We ran RPBE on r2SCAN+rVV10 geometries on Zr adatom on free-standing graphene with a H-passivated six-atom pore (one ring missing), one H on each of the 6 rim atoms (remark: the same calculation in r2SCAN+rVV10 missed its lab check) and found that its energy relative to the free atom (at the transition state for passing through) is -0.97 eV and its energy relative to an adatom on the pristine sheet (at the transition state for passing through) is 0.41 eV.
When an interstitial fluorine atom (F(i)) in α-quartz O2Si is calculated with hybrid DFT (HSE06) (remark: a lower state may be missing; the guest may have taken a host atom's site; the host's gap may be too narrow; this method missed its lab check), the transition level above valence band (+1/0) is 1.47 eV and the transition level below conduction band (+1/0) is 6.36 eV.
We ran r2SCAN+rVV10 on rescaled r2SCAN geometries on an interstitial oxygen atom (O(i)) in hexagonal Si3Ti5 in P6_3/mcm, hexagonal (lowest-energy site, O coordinated by 6 Ti, relative to gas-phase O2) (remark: not checked against measurements) and found that its solution energy (without zero-point energy) is -5.88 eV and its solution energy (with zero-point energy from r2SCAN) is -5.86 eV.
When the O PKA in cubic MgO in Fm-3m, cubic (individual trajectory, 184-atom cell, T = 0 K, struck atom bound to 6 Mg atoms and given 106 eV of kinetic energy, directed about 3° from [100] and 3° from the direction of a bonding partner, Mg atom 2.1 Å forward along the recoil axis at a lateral offset of 0.1 Å) is calculated with r2SCAN molecular dynamics, the kinetic energy of the struck atom (at 2.52 fs) is 91.05 eV, the kinetic energy of the struck atom (at 3.83 fs) is 45.85 eV, the kinetic energy of the struck atom (at 5.47 fs) is 3.33 eV, the kinetic energy of the struck atom (at 8.35 fs) is 7.82 eV, the kinetic energy of the struck atom (at 12.19 fs) is 9.75 eV and the kinetic energy of the struck atom (at 18.81 fs) is 8.99 eV.
We ran a collision-limit estimate on CCSD(T)//PBE0-D3(BJ) with Lindemann falloff on the gas-phase reaction Rh(EtCp)(chd) → Rh(chd) + EtCp (chd: 1,3-cyclohexadiene) (remark: not checked against measurements; a structure keeps a stray imaginary mode) and found that its log10 of an upper bound on the rate constant in s⁻¹ (300 °C, in 100 Pa of N2) is -21.7.
We ran ωB97M-V//ωB97X-D3(BJ) on the gas-phase dissociative electron attachment e⁻ + AlMe(OMe)2 → Al(OMe)2⁻ + CH3 (remark: not checked against measurements) and found that its thermochemical threshold energy at 0 K is 2.13 eV.
When the etch step (*Si)2(*SiF)SiF + HF(g) → (*Si)2SiF2 + *SiHF (HF breaking the Si-Si dimer bond) on Si(100)-(2×1), with one F on each dimer atom (1.18 nm² cell) is calculated with transition-state theory on RPBE//r2SCAN+rVV10 (remark: r2SCAN+rVV10 missed its lab check on barriers), the log10 of the rate of crossing the barrier in s⁻¹ (from the gas at 1 Torr, per free site, 25 °C) is -21.7, the log10 of the rate of crossing the barrier in s⁻¹ (from the gas at 1 Torr, per free site, 250 °C) is -11.0 and the log10 of the rate of crossing the barrier in s⁻¹ (from the gas at 1 Torr, per free site, 600 °C) is -5.2.
We ran r2SCAN with HSE06 band edges on interstitial Cu in YAG (Y3Al5O12) in Ia-3d (remark: a lower state may be missing; such peaks were too low in GaN) and found that its emission peak if radiative (electron capture at charge +2) is 2.62 eV.
When the gas-phase dissociative electron attachment e⁻ + GeH3(iBu) → GeH2(iBu)⁻ + H is calculated with PBE0-D3(BJ)//ωB97X-D3(BJ) (remark: not checked against measurements), the thermochemical threshold energy at 0 K is 2.02 eV.
We ran scalar-relativistic CCSD(T) on an isolated pair of neutral Kr and Cs atoms (lowest electronic state found, head-on collision, by centre-of-mass energy) (remark: not checked against measurements) and found that its distance of closest approach (at 1 eV) is 2.799 Å, its distance of closest approach (at 3 eV) is 2.454 Å, its distance of closest approach (at 10 eV) is 2.057 Å, its distance of closest approach (at 30 eV) is 1.682 Å, its distance of closest approach (at 100 eV) is 1.287 Å and its distance of closest approach (at 300 eV) is 0.969 Å.
We ran harmonic transition-state theory on r2SCAN+rVV10//rev-vdW-DF2 on the reaction AlH(CH3)2* → Al(CH3)2* + H* on Al-terminated θ-CuAl2(001) precovered with 6.8 CH3 per nm² (surface cell area 1.46 nm²) (remark: the same calculation in rev-vdW-DF2 missed its lab check on clean surfaces' barriers; the surface itself rearranges; the layer rearranges into a higher form than its reference, and a lower one may exist; the barrier may be too high, as the path starts above the reactants' lowest state) and found that its log10 of the forward rate constant in s⁻¹ (200 °C) is 5.8, its log10 of the forward rate constant in s⁻¹ (300 °C) is 7.1, its log10 of the forward rate constant in s⁻¹ (400 °C) is 7.9 and its log10 of the backward rate constant in s⁻¹ (300 °C, per site at unit coverages) is 7.8.
When a substitutional copper impurity at the aluminum site (Cu(Al)) in cubic AlRu in Pm-3m, cubic is calculated with DFT (PBEsol) (remark: not checked against measurements), the formation energy relative to that of Cu's most stable site (extreme Ru-rich limit, where a native defect costs no energy) is 0.00 eV, the formation energy relative to that of Cu's most stable site (extreme Al-rich limit, where a native defect costs no energy) is 2.14 eV and the formation energy relative to that of Cu's most stable site (chemical potentials midway between their two extremes) is 1.00 eV.